Computed values

Si(100)-(2×1):H with one H on each dimer atom, etch step H2O2(g) → H2O (near the surface, with no covalent bond to it) + O (on its neighbour Ge and a further Si), with the surface's Ge-Si parted (the first reaction of H2O2 near the Si-Ge back bond of (*Ge)(*Si)(*SiH)SiH; Ge in place of one of the site's Si neighbours), cell area 1.18 nm² by RPBE//r2SCAN+rVV10 (remark: not checked against measurements) -> adsorption energy before reaction (negative if bound) 0.13 eV, reaction energy (from the separated reactants to the product) -3.22 eV